formula  symmetry  functional  energy of formation [eV/atom]
Fe5Si  Cmmm  r2SCAN  -0.12
ScPSe  P4/nmm  r2SCAN  -1.39
K4CdV5O15Cl  P4  r2SCAN  -2.45
K₂PbTeO₆  R3  r2SCAN  -1.41
Na₃LaPa₂Te₆  C2/m  r2SCAN+rVV10  -1.24
Sr₂PtAu₃Ge₄  P4̄m2  r2SCAN  -0.57
CsSBr₂  C2  r2SCAN+rVV10  -1.00
BaLaIrO₆  P312  r2SCAN  -2.01
LiSrC₃O₃N₃  C2/c  r2SCAN  -1.31
CaCuAgGa₂  I4̄m2  r2SCAN  -0.29
SrZrRuO₆  P3̄1c  r2SCAN  -2.34
La₂Cu₂Sn  Cmmm  r2SCAN  -0.47
MgCu₅  R32  r2SCAN  0.00
Ca₂SnSe₃  Immm  r2SCAN+rVV10  -1.68
Ca2RhPd3Sb4  P-4m2  r2SCAN  -0.73
C2H5FeN2O3S  C2/c  r2SCAN+rVV10  -0.33